{"compound": "Te", "system": "(101̄1)-cut slab, ~10 Å thick, outermost Te replaced by S", "method": "LDA", "EA [eV]": 5.25}
{"compound": "2H-SiC", "space_group": "P63mc", "system": "(10-10) surface, 8.0 Å film, hydrogen-capped", "method": "WC", "EA [eV]": 2.09}
{"compound": "rhombohedral Cd₅S₂SeTe₂", "space_group": "R3m, #160", "system": "(112̄0) facet, 4.3 Å slab", "method": "LAK", "EA [eV]": 3.46}
{"compound": "ZrTeSe", "system": "2D slab", "method": "HSE06", "remark": "doubtful: the step to a band edge, which was taken from another method's bands, may not hold here", "EA [eV]": 5.01}
{"compound": "rhombohedral In₃Al₂AsSb₄", "space_group": "R3m, #160", "system": "(112̄0) facet, 4.4 Å slab", "method": "PBEsol", "EA [eV]": 3.77}
{"compound": "orthorhombic SiGe", "space_group": "Pmma, #51", "system": "(100) facet, H-passivated thin film, t = 9.8 Å", "method": "r²SCAN", "EA [eV]": 3.36}
{"compound": "PbS", "system": "(110)-cut slab, ~8 Å thick, outermost Pb replaced by Ge", "method": "HSE06", "EA [eV]": 4.33}
{"compound": "WZ InP", "system": "(101̄0) facet, 10.7 Å slab", "method": "r²SCAN", "EA [eV]": 3.99, "measured": "InP (F-43m): electron affinity 4.4 eV (approximate value)"}
{"compound": "trigonal CdZn₃O₄", "space_group": "P3m1, #156", "system": "(112̄0) facet, 4.9 Å slab", "method": "HSE06@PBE", "EA [eV]": 4.39}
{"compound": "marcasite-type FeP₂", "space_group": "Pnnm, #58", "system": "(010) facet, 11.3 Å slab", "method": "PW91", "remark": "doubtful", "EA [eV]": 5.14}
{"compound": "rhombohedral CdSiN₂", "space_group": "R3m, #160", "system": "(112̄0) facet, 9.4 Å slab", "method": "WC", "EA [eV]": 4.53}
{"compound": "γ-SnF₂", "space_group": "P4₁2₁2, #92", "system": "(001) facet, 12.4 Å slab", "method": "rSCAN", "EA [eV]": 2.22}
{"compound": "monoclinic SnSSe", "space_group": "C2/m, #12", "system": "2D slab, thickness 1 layer", "method": "PBE+D3", "EA [eV]": 5.34}
{"compound": "orthorhombic GeSi₅", "space_group": "Imm2, #44", "system": "(100) facet, H-passivated thin film, t = 5.8 Å", "method": "PBEsol", "EA [eV]": 3.41}
{"compound": "MgZnSe2", "space_group": "R3m", "system": "(11-20) surface, 8.3 Å film", "method": "PBE", "EA [eV]": 3.74}
{"compound": "rhombohedral InGaO₃", "space_group": "R3̄, #148", "system": "(0001) facet, 19.1 Å slab", "method": "HSE06@PBE", "EA [eV]": 4.37}